Computed values

formula & system & theory & net spin on the atom (in its Voronoi cell) [electrons] \\
\hline
monoclinic zirconium dioxide & defect pair of Zr-site Si and O-site N, charge +2, spin 1/2, on the O site with 3 Zr at a mean 2.09 Å, about C1 symmetry, nucleus: Si with 4 O at 1.71 to 1.79 Å and 1 N at 1.84 Å, part of the defect, 1.84 Å from the atom with the most spin & DD-PBE0 on HSE06 geometries & -0.002 \\